Simulation summary

Within r²SCAN, CuZnS2 (I-42d) is found to have an energy of formation of -0.57 eV/atom.
Within HSE06+D3, BS (boron monosulfide) (P-3m1) is found to have an energy of formation of -0.51 eV/atom.
Within r2SCAN+rVV10, MgZnSe2 (Pmn21) is found to have an energy of formation of -1.13 eV/atom.
Within r²SCAN, CaPd6CdC (P4mm) is found to have an energy of formation of -0.30 eV/atom.
Within r2SCAN+rVV10, GaAlSi6As2 (R3m) is found to have an energy of formation of -0.17 eV/atom.
TiGeTe (P4/nmm) was studied in r²SCAN, where its energy of formation equals -0.62 eV/atom.
FeGa3N4 (Pmm2) was studied in r²SCAN, where its energy of formation equals -0.46 eV/atom.
Within r2SCAN+rVV10, Ge5Te4Se (R3m) is found to have an energy of formation of -0.06 eV/atom.
LiCuBe4 (F-43m) was studied in r²SCAN, where its energy of formation equals -0.07 eV/atom.
Within r²SCAN, Tm4HfN5 (I4/m) is found to have an energy of formation of -2.11 eV/atom.
IrBe4Al (F-43m) was studied in r2SCAN+rVV10, where its energy of formation equals -0.62 eV/atom.
Mg2RuB6 (Pbam) was studied in r2SCAN+rVV10, where its energy of formation equals -0.28 eV/atom.